Computed values

An O atom (neighbours In at 2.13 Å (which has 5 O), In at 2.22 Å (5 O), In at 2.25 Å (5 O), In at 2.31 Å (6 O); 2.76 Å from the defect) at an O vacancy (charge +2; the missing O was bonded to 3 In; nearest metals In at 2.2 Å, In at 2.2 Å, In at 2.8 Å, In at 3.3 Å and In at 3.6 Å) in amorphous indium zinc oxide with an atomic In:Zn ratio of 2:1 (1 eV broadening, energy scale calibrated to ZnO's measured peak) was studied in LAK with a full core hole on r2SCAN geometries (remark: such values missed their lab check; a learned potential made the glass; includes a lasting rearrangement of the glass), where its oxygen K-edge photoabsorption onset (defined by σ reaching 0.25 Mb) equals 531.33 eV, its normalized first moment of the O K-edge XAS spectrum over 528–548 eV equals 538.00 eV, its energy of the 1st of 3 peaks in the oxygen K-edge X-ray absorption spectrum equals 533.4 eV, its O K-edge absorption peak energy (2nd of 3 peaks) equals 538.6 eV and its E_peak (O K-edge absorption, peak 3 of 3) equals 542.7 eV.

An O atom (neighbours In at 2.08 Å (which has 6 O), In at 2.08 Å (6 O), In at 2.13 Å (5 O)) in amorphous phase of In-Ga-Zn-O with 4:1:1 cation stoichiometry (defect-free, quenched sample 5, 1 eV broadening, energy scale calibrated to ZnO's measured peak) was studied in LAK with a full core hole on r2SCAN geometries (remark: such values missed their lab check; a learned potential made the glass), where its oxygen K-edge photoabsorption onset (defined by σ reaching 0.25 Mb) equals 531.40 eV, its normalized first moment of the O K-edge XAS spectrum over 528–548 eV equals 537.85 eV, its energy of the 1st of 2 peaks in the oxygen K-edge X-ray absorption spectrum equals 533.3 eV and its O K-edge absorption peak energy (2nd of 2 peaks) equals 538.3 eV.

An O atom (neighbours Ga at 1.90 Å (which has 4 O), Zn at 2.10 Å (4 O), In at 2.22 Å (5 O), In at 2.26 Å (6 O); 2.76 Å from the defect) at an O vacancy (charge +2; the missing O was bonded to 2 In, 1 Ga and 1 Zn; nearest metals Zn at 2.2 Å, In at 2.3 Å, In at 2.3 Å, Ga at 2.9 Å and Ga at 3.2 Å) in amorphous phase of In-Ga-Zn-O with 1:3:2 cation stoichiometry (1 eV broadening, energy scale calibrated to ZnO's measured peak) was studied in r2SCAN with half a core hole (remark: such values missed their lab check; a learned potential made the glass), where its oxygen K-edge photoabsorption onset (defined by σ reaching 0.25 Mb) equals 531.46 eV, its normalized first moment of the O K-edge XAS spectrum over 528–548 eV equals 538.61 eV, its energy of the 1st of 4 peaks in the oxygen K-edge X-ray absorption spectrum equals 534.6 eV, its O K-edge absorption peak energy (2nd of 4 peaks) equals 538.6 eV, its E_peak (O K-edge absorption, peak 3 of 4) equals 541.2 eV and its O K-edge XAS peak position (4th of 4 peaks) equals 543.6 eV.

An O atom (neighbours Ga at 1.82 Å (which has 4 O), Ga at 1.90 Å (6 O), Ga at 1.96 Å (6 O)) in Ga2O3 in the amorphous phase (defect-free, quenched sample 8, 1 eV broadening, energy scale calibrated to ZnO's measured peak) was studied in r2SCAN with half a core hole (remark: such values missed their lab check; a learned potential made the glass), where its oxygen K-edge photoabsorption onset (defined by σ reaching 0.25 Mb) equals 532.89 eV, its normalized first moment of the O K-edge XAS spectrum over 528–548 eV equals 539.79 eV, its energy of the 1st of 2 peaks in the oxygen K-edge X-ray absorption spectrum equals 535.4 eV and its O K-edge absorption peak energy (2nd of 2 peaks) equals 539.4 eV.

An O atom (neighbours Ga at 1.85 Å (which has 4 O), Zn at 2.07 Å (5 O), In at 2.12 Å (4 O); 3.01 Å from the defect) at an O vacancy (charge 0; the missing O was bonded to 3 In and 1 Ga; nearest metals Ga at 1.7 Å, In at 1.9 Å, In at 2.4 Å, In at 2.9 Å and In at 3.5 Å) in amorphous In-Ga-Zn oxide (In:Ga:Zn = 10:1:1) (1 eV broadening, energy scale calibrated to ZnO's measured peak) was studied in r2SCAN with a full core hole (remark: such values missed their lab check; a learned potential made the glass), where its oxygen K-edge photoabsorption onset (defined by σ reaching 0.25 Mb) equals 531.48 eV, its normalized first moment of the O K-edge XAS spectrum over 528–548 eV equals 538.46 eV, its energy of the 1st of 4 peaks in the oxygen K-edge X-ray absorption spectrum equals 533.2 eV, its O K-edge absorption peak energy (2nd of 4 peaks) equals 534.9 eV, its E_peak (O K-edge absorption, peak 3 of 4) equals 537.1 eV and its O K-edge XAS peak position (4th of 4 peaks) equals 544.9 eV.

An O atom (neighbours Ga at 1.87 Å (which has 4 O), In at 2.03 Å (5 O), In at 2.19 Å (5 O); 2.39 Å from the defect) at an O vacancy (charge +2; the missing O was bonded to 1 In and 2 Zn; nearest metals Zn at 2.2 Å, In at 2.4 Å, Zn at 3.0 Å, Ga at 3.1 Å and Ga at 3.2 Å) in low-density a-InGaZnO4 model with ρ = 5.24 g·cm⁻³ (1 eV broadening, energy scale calibrated to ZnO's measured peak) was studied in r2SCAN with half a core hole (remark: such values missed their lab check; a learned potential made the glass), where its oxygen K-edge photoabsorption onset (defined by σ reaching 0.25 Mb) equals 530.85 eV, its normalized first moment of the O K-edge XAS spectrum over 528–548 eV equals 538.38 eV, its energy of the 1st of 3 peaks in the oxygen K-edge X-ray absorption spectrum equals 532.8 eV, its O K-edge absorption peak energy (2nd of 3 peaks) equals 537.3 eV and its E_peak (O K-edge absorption, peak 3 of 3) equals 539.4 eV.

An O atom (neighbours Zn at 1.92 Å (which has 4 O), Zn at 1.94 Å (4 O), Zn at 2.04 Å (4 O), Zn at 2.11 Å (5 O)) in amorphous indium zinc oxide with an atomic In:Zn ratio of 1:5 (defect-free, quenched sample 5, 1 eV broadening, energy scale calibrated to ZnO's measured peak) was studied in r2SCAN with a full core hole (remark: such values missed their lab check; a learned potential made the glass), where its oxygen K-edge photoabsorption onset (defined by σ reaching 0.25 Mb) equals 531.98 eV, its normalized first moment of the O K-edge XAS spectrum over 528–548 eV equals 538.64 eV, its energy of the 1st of 2 peaks in the oxygen K-edge X-ray absorption spectrum equals 534.1 eV and its O K-edge absorption peak energy (2nd of 2 peaks) equals 545.7 eV.

Within LAK with a full core hole on r2SCAN geometries, an O atom (neighbours Ga at 1.88 Å (which has 4 O), In at 2.05 Å (5 O), In at 2.36 Å (7 O), In at 2.44 Å (6 O); 2.31 Å from the defect) at an O vacancy (charge +2; the missing O was bonded to 3 In and 1 Ga; nearest metals In at 2.4 Å, In at 2.4 Å, In at 2.5 Å, Ga at 2.6 Å and Ga at 2.6 Å) in amorphous phase of In-Ga-Zn-O with 2:3:1 cation stoichiometry (1 eV broadening, energy scale calibrated to ZnO's measured peak) (remark: such values missed their lab check; a learned potential made the glass; includes a lasting rearrangement of the glass) is found to have an oxygen K-edge photoabsorption onset (defined by σ reaching 0.25 Mb) of 531.80 eV, a normalized first moment of the O K-edge XAS spectrum over 528–548 eV of 538.39 eV, an energy of the 1st of 4 peaks in the oxygen K-edge X-ray absorption spectrum of 533.6 eV, an O K-edge absorption peak energy (2nd of 4 peaks) of 536.4 eV, an E_peak (O K-edge absorption, peak 3 of 4) of 539.0 eV and an O K-edge XAS peak position (4th of 4 peaks) of 543.8 eV.

Within r2SCAN with a full core hole, an O atom (of a hydroxyl; neighbours Ga at 1.87 Å (which has 4 O), Ga at 1.88 Å (4 O); H at 1.014 Å; 1.01 Å from the defect) at interstitial H (charge +1; as a hydroxyl; nearest metals Ga at 2.3 Å, Ga at 2.4 Å, Ga at 2.7 Å, Ga at 2.8 Å and In at 2.9 Å) in amorphous indium gallium oxide with an atomic In:Ga ratio of 1:1 (1 eV broadening, energy scale calibrated to ZnO's measured peak) (remark: such values missed their lab check; a learned potential made the glass) is found to have an oxygen K-edge photoabsorption onset (defined by σ reaching 0.25 Mb) of 534.24 eV, a normalized first moment of the O K-edge XAS spectrum over 528–548 eV of 539.84 eV and an energy of the sole O K-edge XANES peak of 539.0 eV.

The O atom (of those within 4 Å) whose 1s level changes most at an O vacancy (charge +2) in amorphous phase of In-Ga-Zn-O with 3:1:1 cation stoichiometry was studied in r2SCAN with a full core hole (remark: such values missed their lab check; a learned potential made the glass; some sites aren't minima in HSE06; some sites include a lasting rearrangement of the glass), where its O K-edge XAS onset energy averaged over the 4 sites coordinated by 3 In (at a cross section of 0.25 Mb, broadened by 1 eV, aligned to the experimental ZnO peak) equals 531.24 eV, its O K-edge XAS onset energy averaged over the 4 sites coordinated by 4 In (at a cross section of 0.25 Mb, broadened by 1 eV, aligned to the experimental ZnO peak) equals 531.22 eV, its onset energy E_onset of the O K absorption edge at 0.25 Mb (average of the 5 sites with a first coordination shell of 1 In, 1 Ga and 1 Zn, 1 eV broadening, calibrated against the measured ZnO peak) equals 531.55 eV, its centroid of the O K-edge X-ray absorption spectrum between 528 and 548 eV, broadened by 1 eV, aligned to the experimental peak of ZnO and averaged over 34 sites equals 538.35 eV, its O K-edge XANES centroid energy (min. of 34 sites, range 528–548 eV, broadening 1 eV, calibrated to the expt. ZnO peak) equals 537.80 eV and its O K-edge XANES centroid energy (max. of 34 sites, range 528–548 eV, broadening 1 eV, calibrated to the expt. ZnO peak) equals 538.86 eV.

An O atom (neighbours Ga at 1.94 Å (which has 5 O), Zn at 2.04 Å (4 O), Zn at 2.13 Å (4 O), In at 2.16 Å (4 O); 2.65 Å from the defect) at an O vacancy (charge 0; the missing O was bonded to 3 In and 1 Zn; nearest metals In at 1.8 Å, In at 2.0 Å, Zn at 2.1 Å, In at 2.6 Å and Ga at 3.3 Å) in amorphous phase of In-Ga-Zn-O with 2:1:1 cation stoichiometry (1 eV broadening, energy scale calibrated to ZnO's measured peak) was studied in r2SCAN with a full core hole (remark: such values missed their lab check; a learned potential made the glass), where its oxygen K-edge photoabsorption onset (defined by σ reaching 0.25 Mb) equals 531.53 eV, its normalized first moment of the O K-edge XAS spectrum over 528–548 eV equals 538.68 eV, its energy of the 1st of 4 peaks in the oxygen K-edge X-ray absorption spectrum equals 534.4 eV, its O K-edge absorption peak energy (2nd of 4 peaks) equals 537.4 eV, its E_peak (O K-edge absorption, peak 3 of 4) equals 541.9 eV and its O K-edge XAS peak position (4th of 4 peaks) equals 544.7 eV.

An O atom (neighbours Zn at 1.90 Å (which has 4 O), Zn at 1.98 Å (4 O), Zn at 2.22 Å (4 O), In at 2.32 Å (6 O)) in amorphous indium zinc oxide with an atomic In:Zn ratio of 1:2 (defect-free, quenched sample 7, 1 eV broadening, energy scale calibrated to ZnO's measured peak) was studied in LAK with a full core hole on r2SCAN geometries (remark: such values missed their lab check; a learned potential made the glass), where its oxygen K-edge photoabsorption onset (defined by σ reaching 0.25 Mb) equals 531.51 eV, its normalized first moment of the O K-edge XAS spectrum over 528–548 eV equals 538.23 eV, its energy of the 1st of 2 peaks in the oxygen K-edge X-ray absorption spectrum equals 533.4 eV and its O K-edge absorption peak energy (2nd of 2 peaks) equals 544.2 eV.

An O atom (neighbours Ga at 1.83 Å (which has 4 O), Zn at 1.90 Å (3 O), Zn at 2.01 Å (4 O); 2.82 Å from the defect) at an O vacancy (charge 0; the missing O was bonded to 1 Ga and 3 Zn; nearest metals Zn at 1.5 Å, Ga at 1.7 Å, Zn at 2.0 Å, Zn at 3.1 Å and Zn at 3.2 Å) in amorphous gallium zinc oxide with an atomic Ga:Zn ratio of 1:2 (1 eV broadening, energy scale calibrated to ZnO's measured peak) was studied in r2SCAN with a full core hole (remark: such values missed their lab check; a learned potential made the glass), where its oxygen K-edge photoabsorption onset (defined by σ reaching 0.25 Mb) equals 531.56 eV, its normalized first moment of the O K-edge XAS spectrum over 528–548 eV equals 538.95 eV, its energy of the 1st of 5 peaks in the oxygen K-edge X-ray absorption spectrum equals 534.5 eV, its O K-edge absorption peak energy (2nd of 5 peaks) equals 537.7 eV, its E_peak (O K-edge absorption, peak 3 of 5) equals 540.2 eV and its O K-edge XAS peak position (4th of 5 peaks) equals 543.4 eV.

Within LAK with a full core hole on r2SCAN geometries, an O atom (neighbours Ga at 1.93 Å (which has 4 O), In at 2.23 Å (5 O), In at 2.24 Å (6 O), In at 2.31 Å (5 O)) in amorphous phase of In-Ga-Zn-O with 3:1:2 cation stoichiometry (defect-free, quenched sample 5, 1 eV broadening, energy scale calibrated to ZnO's measured peak) (remark: such values missed their lab check; a learned potential made the glass) is found to have an oxygen K-edge photoabsorption onset (defined by σ reaching 0.25 Mb) of 532.03 eV, a normalized first moment of the O K-edge XAS spectrum over 528–548 eV of 538.16 eV, an energy of the 1st of 2 peaks in the oxygen K-edge X-ray absorption spectrum of 533.5 eV and an O K-edge absorption peak energy (2nd of 2 peaks) of 539.1 eV.

An O atom (of a hydroxyl; neighbours Ga at 1.88 Å (which has 4 O), Zn at 2.00 Å (5 O); H at 0.966 Å; 0.97 Å from the defect) at interstitial H (charge +1; as a hydroxyl; nearest metals Ga at 2.4 Å, Zn at 2.4 Å, Ga at 3.0 Å, Zn at 3.1 Å and Zn at 3.5 Å) in amorphous gallium zinc oxide with an atomic Ga:Zn ratio of 1:1 (1 eV broadening, energy scale calibrated to ZnO's measured peak) was studied in LAK with a full core hole on r2SCAN geometries (remark: such values missed their lab check; a learned potential made the glass), where its oxygen K-edge photoabsorption onset (defined by σ reaching 0.25 Mb) equals 533.18 eV, its normalized first moment of the O K-edge XAS spectrum over 528–548 eV equals 539.22 eV and its energy of the sole O K-edge XANES peak equals 535.9 eV.

An O atom (neighbours Zn at 1.93 Å (which has 3 O), Zn at 1.94 Å (4 O), Zn at 1.95 Å (4 O), Zn at 2.15 Å (4 O)) in amorphous gallium zinc oxide with an atomic Ga:Zn ratio of 1:5 (defect-free, quenched sample 5, 1 eV broadening, energy scale calibrated to ZnO's measured peak) was studied in r2SCAN with half a core hole (remark: such values missed their lab check; a learned potential made the glass), where its oxygen K-edge photoabsorption onset (defined by σ reaching 0.25 Mb) equals 531.80 eV, its normalized first moment of the O K-edge XAS spectrum over 528–548 eV equals 539.10 eV, its energy of the 1st of 3 peaks in the oxygen K-edge X-ray absorption spectrum equals 534.2 eV, its O K-edge absorption peak energy (2nd of 3 peaks) equals 537.4 eV and its E_peak (O K-edge absorption, peak 3 of 3) equals 543.2 eV.